HSE06 on r²SCAN geometries gives the recoil ejection of F from the surface of F-substituted Cl:Si(100)-(2×1) (0.8 F/nm² replacing Cl, originally one Cl per dimer atom) (F atom 0.44 Å below the topmost atom, with 1 F-Si bond to the surface, recoil along the outward surface normal, 1.18 nm² cell, 0 K) (remark: the same calculation in r2SCAN missed its lab check on differences between elements' cohesive energies) a rigid dissociation energy for loss of neutral F (no atoms relaxed) of 5.64 eV.